Computed values

Hg3SeTe2 [I-4m2] / LDA / ΔE_f -0.13 eV atom⁻¹
Nb2Sn3Se10 [C2/m] / optB88-vdW (remark: doubtful: it includes the strain energy of another functional's geometry) / ΔE_f -0.47 eV atom⁻¹
CsBe2I5 [C2] / PBEsol / ΔE_f -1.03 eV atom⁻¹
Fe3CoPtNi [P4mm] / LDA (remark: doubtful: it includes the strain energy of another functional's geometry) / ΔE_f 0.00 eV atom⁻¹
Ni2AuCuSn4 [P-3m1] / SCAN+rVV10 (remark: doubtful: it includes the strain energy of another functional's geometry) / ΔE_f -0.22 eV atom⁻¹
FeNi8Au2 [C2/m] / PBEsol / ΔE_f 0.03 eV atom⁻¹
ordered Hf1.5Zr0.5C [Pm] / PBEsol / ΔE_f -0.71 eV atom⁻¹
Ta5WRu4 [P4/mmm] / PBEsol / ΔE_f -0.27 eV atom⁻¹
SrAu4In2 [I4/mmm] / PBEsol / ΔE_f -0.44 eV atom⁻¹
KNaCdSnS4 [I-4] / PBEsol / ΔE_f -0.83 eV atom⁻¹
Rb2Li4UO6 [P-3m1] / r2SCAN+D3(BJ)-ATM / ΔE_f -2.33 eV atom⁻¹
La2CrAlO6 [P4/mmm] / HSE06 (remark: not the ground state; doubtful: it includes the strain energy of another functional's geometry) / ΔE_f -3.22 eV atom⁻¹